| formula | space group | method | r2SCAN-BTE κ_l ∥ a at room temperature [W/m·K] | phonon thermal conductivity along b at room temperature from r²SCAN Boltzmann transport calculations [W/m·K] | c-axis κ_lat at room temperature from first-principles Boltzmann transport (r²SCAN) [W/m·K] | Λ_50 at room temperature (phonon BTE, r2SCAN) [nm] | isotopically pure average lattice thermal conductivity at room temperature (r2SCAN, BTE) [W/m·K] | τ_4ph⁻¹/τ_tot⁻¹ for heat-carrying modes (r2SCAN-BTE, T = 300 K) [%] |
|---|---|---|---|---|---|---|---|---|
| Ca8Ga8O19 | No. 8 | r2SCAN | 2.43 | 2.13 | 2.46 | 22.1 | 2.35 | 15.5 |